First-principles data

1. Cd3Si8C8 in P3m1, no. 156, wavelength: 450, thickness: 10: DFT-PBEsol a* (+ red, − green) -6, yellowness (b*) 44, chroma in the L*a*b* color space 44, fraction of incident solar radiation absorbed by a flat surface 49 %, visible light transmittance of a film 10 nm thick 58 %, hyperbolic window width ΔE 0.21 eV
2. Ag2Cu2Ga6O9 in P21/m, wavelength: 808, thickness: 10: DFT-r2SCAN a* (+ red, − green) 25, yellowness (b*) 36, chroma in the L*a*b* color space 44, fraction of incident solar radiation absorbed by a flat surface 47 %, visible light transmittance of a film 10 nm thick 83 %, hyperbolic window width ΔE 0.57 eV
3. Li2Sr3Hf8N12 in R-3m, no. 166, wavelength: 633, thickness: 10: DFT-r2SCAN a* (+ red, − green) 22, yellowness (b*) -10, chroma in the L*a*b* color space 24, fraction of incident solar radiation absorbed by a flat surface 50 %, visible light transmittance of a film 10 nm thick 85 %, hyperbolic window width ΔE 0.00 eV
4. Rb3Cl2 in R-3m, wavelength: 532, thickness: 10: DFT-r2SCAN a* (+ red, − green) -19, yellowness (b*) 60, chroma in the L*a*b* color space 63, fraction of incident solar radiation absorbed by a flat surface 67 %, visible light transmittance of a film 10 nm thick 91 %, hyperbolic window width ΔE 1.24 eV